| crystal | space group | system | theory | remark | result |
|---|---|---|---|---|---|
| Zn6Nb2Sc | P6/mmm | - | LAK | - | density of states N(E) averaged over approximately EF ± 0.2 eV 0.555 states/eV per atom |
| Pt3Ir | Pm-3m | fixed IrRh3 cell | r2SCAN+rVV10 | - | density of states N(E) averaged over approximately EF ± 0.2 eV 1.237 states/eV per atom; isotropically averaged Drude plasma energy 9.095 eV; mean ρ0 × λ over crystal directions 3.866 10⁻¹⁶ Ω m² |
| SnAuLa | P6_3mc | - | DFT (r2SCAN) | doubtful: the average over energy may be far from the value at the Fermi level itself, and can even change the other way | density of states N(E) averaged over approximately EF ± 0.2 eV 0.247 states/eV per atom |
| CaYIrRh3 | R3m | +3.6% shear strain between [0001] and [1-100] | HSEsol | - | density of states N(E) averaged over approximately EF ± 0.2 eV 0.566 states/eV per atom; ΔE vs. the undeformed cell 4.187 meV atom⁻¹; τ 2.121 GPa |
| NbZr2C3 | I4/mmm | - | hybrid DFT (HSE06) | - | density of states N(E) averaged over approximately EF ± 0.2 eV 0.206 states/eV per atom |
| NiRu3 | Pmm2 | - | HISS | - | density of states N(E) averaged over approximately EF ± 0.2 eV 0.729 states/eV per atom; average Fermi velocity 4.761 10⁵ m/s |
| InAl3AsBi3 | R3m | fixed InAl3AsSb3 cell | rMS-RPBEl | - | density of states N(E) averaged over approximately EF ± 0.2 eV 0.048 states/eV per atom |
| Zr3NbN4 | Pm-3m | - | vdW-DF-cx | - | density of states N(E) averaged over approximately EF ± 0.2 eV 0.399 states/eV per atom |
| AlV6Ge | Amm2 | - | hybrid DFT (HSE06) | - | density of states N(E) averaged over approximately EF ± 0.2 eV 0.438 states/eV per atom |
| Cu3AsTe4 | I-42m | -1% uniaxial strain along [100] | hybrid DFT (HSE06) | - | density of states N(E) averaged over approximately EF ± 0.2 eV 0.140 states/eV per atom |
| CuAgRhTa | F-43m | fixed TaRhCoCu cell | OFR2 | - | density of states N(E) averaged over approximately EF ± 0.2 eV 0.825 states/eV per atom; average Fermi velocity 2.865 10⁵ m/s |
| CoSi (cobalt monosilicide) | Pnma | biaxially strained by +1.2% in the (001) plane | optB88-vdW | - | density of states N(E) averaged over approximately EF ± 0.2 eV 0.701 states/eV per atom; ΔE vs. the undeformed cell 3.504 meV atom⁻¹; half-trace of the in-plane stress tensor (compression negative) 3.652 GPa |
| Cu3W | Pmm2 | - | DFT (PBEsol) | - | density of states N(E) averaged over approximately EF ± 0.2 eV 0.571 states/eV per atom; average Fermi velocity 3.337 10⁵ m/s; isotropically averaged Drude plasma energy 4.605 eV; mean ρ0 × λ over crystal directions 12.38 10⁻¹⁶ Ω m² |
| TiNbNi2Zn2 | P-3m1 | -2% uniaxial strain along [1-100] | rMS-RPBEl | - | density of states N(E) averaged over approximately EF ± 0.2 eV 0.429 states/eV per atom |
| AgSbTe | C2/m | - | DFT (LDA) | - | density of states N(E) averaged over approximately EF ± 0.2 eV 0.243 states/eV per atom |
| MoAs (molybdenum monoarsenide) | P-6m2 | -2% uniaxial deformation along [0001] | DFT (PBEsol) | - | density of states N(E) averaged over approximately EF ± 0.2 eV 0.484 states/eV per atom; average Fermi velocity 5.177 10⁵ m/s; isotropically averaged Drude plasma energy 4.954 eV; ωp (basal plane) 4.740 eV; bare c-axis plasma frequency ωp,c 5.355 eV; mean ρ0 × λ over crystal directions 11.99 10⁻¹⁶ Ω m² |
| WCo | Pmma | - | HSEsol+SOC | - | density of states N(E) averaged over approximately EF ± 0.2 eV 0.614 states/eV per atom; average Fermi velocity 4.944 10⁵ m/s |
| CuZnBa2P2 | P-6m2 | - | DFT (PBEsol) | - | density of states N(E) averaged over approximately EF ± 0.2 eV 0.547 states/eV per atom; electron spin polarization in an energy window around EF -0.33 %; GH 39.86 GPa; Hill Young's modulus EH 98.45 GPa; elastic tensor component C11 123.0 GPa; elastic tensor component C12 40.75 GPa |
| Al3Ag2 | I4/mmm | fixed Ru2Al3 cell | DFT (r2SCAN) | - | density of states N(E) averaged over approximately EF ± 0.2 eV 0.379 states/eV per atom; isotropically averaged Drude plasma energy 8.286 eV; ωp (basal plane) 8.869 eV; bare c-axis plasma frequency ωp,c 6.973 eV; mean ρ0 × λ over crystal directions 7.381 10⁻¹⁶ Ω m²; (ρλ)_ab 6.761 10⁻¹⁶ Ω m² |
| AuBaGe3 | I4mm | - | hybrid DFT (HSE06) | - | density of states N(E) averaged over approximately EF ± 0.2 eV 0.196 states/eV per atom |
| Pd4CuAl3 | P4/mmm | - | WC | - | density of states N(E) averaged over approximately EF ± 0.2 eV 0.358 states/eV per atom |
| ordered Si0.5Ge0.375Sn0.125 | Cm | biaxially strained by -2% in the (001) plane | DFT (r2SCAN) | - | density of states N(E) averaged over approximately EF ± 0.2 eV 0.018 states/eV per atom; ΔE vs. the undeformed cell 8.356 meV atom⁻¹; half-trace of the in-plane stress tensor (compression negative) -2.926 GPa |
| ZnRh3Sr2 | R-3m | fixed La2Rh3Zn cell | r2SCAN+SOC | - | density of states N(E) averaged over approximately EF ± 0.2 eV 0.619 states/eV per atom |
| AlCu2Sr | P6_3/mmc | - | hybrid DFT (HSE06) | - | density of states N(E) averaged over approximately EF ± 0.2 eV 0.369 states/eV per atom |
| Co2W | Fd-3m | fixed TaCo2 cell | hybrid DFT (HSE06) | - | density of states N(E) averaged over approximately EF ± 0.2 eV 0.344 states/eV per atom; electron spin polarization in an energy window around EF 4.39 %; highest spin moment of any atom 2.179 μ_B |
| InCo2Ge2 | P-3m1 | - | vdW-DF-C09 | - | density of states N(E) averaged over approximately EF ± 0.2 eV 0.366 states/eV per atom |
| Ni5SbTe2 | I4/mmm | at 8 gigapascals | r2SCAN+rVV10 | - | density of states N(E) averaged over approximately EF ± 0.2 eV 0.653 states/eV per atom |
| YAgAs | P-6m2 | - | TM | - | density of states N(E) averaged over approximately EF ± 0.2 eV 0.543 states/eV per atom; average Fermi velocity 4.538 10⁵ m/s |
| Ag2RuSc2 | I4/mmm | - | r2SCAN+SOC | - | density of states N(E) averaged over approximately EF ± 0.2 eV 0.444 states/eV per atom |
| MoSi2-type AlCr2 | - | - | DFT (PBEsol) | - | density of states N(E) averaged over approximately EF ± 0.2 eV 0.858 states/eV per atom; average Fermi velocity 2.710 10⁵ m/s |
| CuInAsO4 | I-4 | fixed AgCuAsO4 cell | DFT (PBEsol) | - | density of states N(E) averaged over approximately EF ± 0.2 eV 0.222 states/eV per atom |
| Cd2OTe | I-42d | biaxially strained by -1.5% in the (001) plane | DFT (LDA) | - | density of states N(E) averaged over approximately EF ± 0.2 eV 0.125 states/eV per atom |